Simulation summary

## intermediate in the aqueous oxidation of the Si-B bond of SiF3-BH3⁻ (a cluster model of boron-doped silicon) by peracetic acid, 3 further explicit waters, etchant at 1 mol/L, multistep oxidation; at this point: adduct
ωB97M-V/SMD//B3LYP-D4 results
WBI(Si–B_leaving): 0.93
IAO atomic charge at the Si centre: 1.70 e
IAO atomic charge on the departing B atom: -0.83 e
new-bond Si–O Wiberg index: 0.41